Compound & Symmetry & Method & Volume [Å³ per atom] \\
\hline
orthorhombic SrCaAu2P2 & #44 & DFT-LDA & 21 \\
monoclinic Y3Zn2CdIn6 & #12 & HSEsol+SOC & 22 \\